DFT results

At the r2SCAN level, CsInO2 (R-3m) shows a net magnetic moment of 0.00 μB/atom.
According to r2SCAN, ordered CaIn$_{1.5}$Al$_{0.5}$ (P3m1, #156) has a net magnetic moment of 0.00 μB/atom.
According to r2SCAN, NaHgP (P63/mmc) has a net magnetic moment of 0.00 μB/atom.
According to r2SCAN, LiBeBN2 (Cm) has a net magnetic moment of 0.00 μB/atom.
At the r2SCAN+rVV10 level, ordered Mg$_{0.5}$Zn$_{0.5}$O (F$\bar{4}$3m, #216) shows a net magnetic moment of 0.00 μB/atom.
At the r2SCAN level, CaB2O2S2 (R-3) shows a net magnetic moment of 0.00 μB/atom.
According to r2SCAN, MgGeO$_{3}$ (magnesium metagermanate) (R32, #155) has a net magnetic moment of 0.00 μB/atom.
According to r2SCAN+rVV10, SrLiBr$_{3}$ (Cmcm, #63) has a net magnetic moment of 0.00 μB/atom.
According to r2SCAN+rVV10, LuCuAl (P-62m) has a net magnetic moment of 0.00 μB/atom.
At the HSE06 level, Ga$_{2}$CuSi$_{2}$As$_{5}$ (P1, #1) shows a net magnetic moment of 0.00 μB/atom.
At the PBEsol level, hafnium indium carbide MAX phase shows a net magnetic moment of 0.00 μB/atom.
At the r2SCAN+rVV10 level, YHfO2N (R3m) shows a net magnetic moment of 0.00 μB/atom.
According to r2SCAN+rVV10, InCaTeI$_{2}$ (P$\bar{3}$m1, #164) has a net magnetic moment of 0.00 μB/atom.
According to r2SCAN, Rh$_{2}$YLu (P4/mmm, #123) has a net magnetic moment of 0.00 μB/atom.
At the r2SCAN level, Ti$_{3}$LiO$_{4}$ (Pm$\bar{3}$m, #221) shows a net magnetic moment of 0.07 μB/atom.
At the PBE level, GeNbS$_{2}$ (P6$_{3}$/mmc, #194) shows a net magnetic moment of 0.00 μB/atom.
At the r2SCAN level, CeK$_{2}$F$_{6}$ (P$\bar{6}$2m, #189) shows a net magnetic moment of 0.00 μB/atom.
According to PBEsol, WNiIr2 (Cmcm) has a net magnetic moment of 0.00 μB/atom.
According to r2SCAN+rVV10, cesium silver bismuth chloride double perovskite (Fm$\bar{3}$m, #225) has a net magnetic moment of 0.00 μB/atom.
According to r2SCAN, Sn$_{2}$Zn$_{2}$La (I4/mmm, #139) has a net magnetic moment of 0.00 μB/atom.
According to r2SCAN+rVV10, BiPt$_{2}$Te (R$\bar{3}$m, #166) has a net magnetic moment of 0.00 μB/atom.
According to r2SCAN, LiBS4 (C2/c) has a net magnetic moment of 0.00 μB/atom.
At the r2SCAN+rVV10 level, CdPo (cadmium polonide) (Fm$\bar{3}$m, #225) shows a net magnetic moment of 0.00 μB/atom.
According to r2SCAN, Sr2AgCd (Fm-3m) has a net magnetic moment of 0.00 μB/atom.